Calculations on ordered Ge0.25Si0.75O2 (P321) (ordering with P321 symmetry, 12% of pairs unlike) with GGA-PBE yield an energy relative to the P3 ordering of -4.958 meV per atom.
Calculations on ordered Sn0.25Ge0.25Si0.5O2 (P321) (ordering with P321 symmetry, 0% of pairs unlike) with rigid-ion Morse (force field) yield an energy relative to the P3 ordering of 2.582 meV per atom.